DFT results

Within AMSET without the carriers' screening of phonons (r²SCAN's bands fitted to HSE06's, with spin-orbit coupling), Zn2SeS (P-4m2, No. 115) is found to have a mobility of holes at 900 K by AMSET of 8 cm²/(V s), a peak power factor with holes at 900 K by AMSET of 17.0 μW/(cm K²), a Seebeck coefficient with 10¹⁹ holes per cm³ at 900 K by AMSET of 490 μV/K, a peak figure of merit with holes at 900 K for an assumed lattice of 0.77, a mobility of holes at 900 K by AMSET along the second-best axis of 8 cm²/(V s) and a rate at which polar phonons scatter holes in the pure crystal at 900 K of 251.7 per ps.
Within r²SCANh, NiTe2O5 (Pnma, No. 62) is found to have a net moment of 0.00 μB per atom.